* HfZrTi₂Si₈ in Cm, No. 8, As_Si (site 5 of 6), 1/16 substitution: PBE length of lattice vector a 7.255 angstrom, cell parameter along the b axis 7.251 angstrom, lattice parameter c 7.364 angstrom, average distance from the dopant site to its 6 nearest neighbors 2.595 angstrom, volume change per atom 1.054 %
* Au7Cu in C2/m: PBE length of lattice vector a 9.751 angstrom, cell parameter along the b axis 2.966 angstrom, lattice parameter c 9.827 angstrom
* CoNiGeSi₃ in R3m, No. 160, Pt_Ni, 1/4 substitution: PBE length of lattice vector a 3.897 angstrom, lattice parameter c 19.19 angstrom, average distance from the dopant site to its 8 nearest neighbors 2.490 angstrom, volume change per atom 2.810 %
* Fe₂SeTe in P-6m2, No. 187: PBE length of lattice vector a 4.027 angstrom, lattice parameter c 5.098 angstrom, mass density 7.381 g/cm^3, mean distance to the closest neighbouring atom 2.518 angstrom, minimum interatomic distance 2.383 angstrom
* Ga₃AlN₄ in P3m1, No. 156, C_N (site 1 of 4), 1/16 substitution: LDA length of lattice vector a 3.145 angstrom, lattice parameter c 10.27 angstrom, average distance from the dopant site to its 4 nearest neighbors 1.944 angstrom, volume change per atom 0.973 %
* LaLuS₃ in P2₁/m, No. 11: PBE length of lattice vector a 6.886 angstrom, cell parameter along the b axis 4.254 angstrom, lattice parameter c 8.483 angstrom, mass density 5.503 g/cm^3, mean distance to the closest neighbouring atom 2.737 angstrom, β (conventional cell) 95.32 degrees
* YAlO3 in R32, Mg substituting for Al, 1 in 8: r2SCAN length of lattice vector a 5.367 angstrom, lattice parameter c 13.85 angstrom, average distance from the dopant site to its 6 nearest neighbors 2.140 angstrom, volume change per atom 1.289 %
* TaWO₄ in Cmmm, No. 65, Br_O (next to 2 Ta and 1 W), 3.12% Br substitution: r2SCAN length of lattice vector a 7.142 angstrom, cell parameter along the b axis 7.027 angstrom, lattice parameter c 2.791 angstrom, average distance from the dopant site to its 3 nearest neighbors 2.369 angstrom, volume change per atom 2.669 %
* TaWAs₂ in Pmm2, No. 25, Nb_Ta, 25% Nb substitution: r2SCAN length of lattice vector a 3.381 angstrom, cell parameter along the b axis 3.391 angstrom, lattice parameter c 5.859 angstrom, average distance from the dopant site to its 6 nearest neighbors 2.599 angstrom, volume change per atom 0.087 %
* sodium hydride (NaH) in Fm-3m, No. 225, Li_Na, 1/16 substitution: PBEsol length of lattice vector a 4.750 angstrom, average distance from the dopant site to its 6 nearest neighbors 2.253 angstrom, volume change per atom -2.526 %
* Ga2AlN2P in Cm: PBE length of lattice vector a 12.79 angstrom, cell parameter along the b axis 3.400 angstrom, lattice parameter c 8.143 angstrom
* AlGaAs₂ in Cm, No. 8: r2SCAN length of lattice vector a 14.89 angstrom, cell parameter along the b axis 4.002 angstrom, lattice parameter c 6.925 angstrom, β (conventional cell) 117.7 degrees
* Sr₂ZrRuO₆ in I4/m, No. 87: PBEsol length of lattice vector a 5.628 angstrom, lattice parameter c 8.070 angstrom
* HfNbSi2O8 in I-4m2: PBE length of lattice vector a 6.626 angstrom, lattice parameter c 5.960 angstrom
* vanadium dioxide (VO₂), film with its surfaces parallel to the (100) planes, ca. 9 Å thick: PBE length of lattice vector a 2.838 angstrom, cell parameter along the b axis 4.584 angstrom, mean distance to the closest neighbouring atom 1.838 angstrom, out-of-plane distance between the outermost atoms 8.832 angstrom
* V₃Si₄As₂ in C222, No. 21: PBEsol length of lattice vector a 4.607 angstrom, cell parameter along the b axis 7.974 angstrom, lattice parameter c 6.451 angstrom, mass density 5.816 g/cm^3, mean distance to the closest neighbouring atom 2.480 angstrom, minimum interatomic distance 2.427 angstrom